DFT results

Calculations on NaLa2Sb3O11 (Pn-3) with HSE yield a computed VBM–CBM gap of 2.70 eV. Calculations on rhombohedral ordered SnTe₀.₂₅Se₁.₇₅ (R3m, rhombohedral) with the study of doping limits (r2SCAN+rVV10, against HSE06's band edges) yield an n-type doping limit below the conduction band minimum of -1.11 eV.